With r²SCAN+rVV10//rev-vdW-DF2, we obtain for the reaction SiH4* → SiH3* + H* on Si-terminated TaSi2(10-12) precovered with 17.7 Ta per nm² (1.53 nm² cell) (remark: the same calculation in rev-vdW-DF2 missed its lab check on clean surfaces' barriers; an adsorbed state may be short-lived; it may split as it lands; the layer has a lower arrangement that the search missed) an activation energy from the adsorbed reactant of 0.05 eV.
Calculations on the surface step Zr(CH3C(CH2)CH3)Cl3* → ZrCl3* + CH3C(CH2)CH3* on ZrAl3(110) (D023 structure, Al-terminated) with optB88-vdW//rev-vdW-DF2 (remark: the same calculation in rev-vdW-DF2 missed its lab check) yield an activation energy from the adsorbed reactant of 1.21 eV.
With rev-vdW-DF2, we obtain for *CH3CH2I → *CH3CHI + *H on Ru(0001) predosed with fluorine to 11.8 atoms nm⁻² (cell cross-section 1.02 nm^2) (remark: this method missed its lab check on clean surfaces' barriers; the barrier may be far too high, as the path may not begin at the reactant's lowest pose) an activation energy from the adsorbed reactant of 1.80 eV, a reverse reaction barrier with respect to separately adsorbed products of 0.34 eV and a TS energy vs. gas-phase reactant of 0.43 eV.
With rev-vdW-DF2, we obtain for the reaction Ti(CH3)2(Cp)* → Ti(CH3)2* + (Cp)* on N/Ti-terminated TiN(100) (remark: this method missed its lab check; the saddle has no imaginary mode on a rigid slab) an activation energy from the adsorbed reactant of 1.69 eV.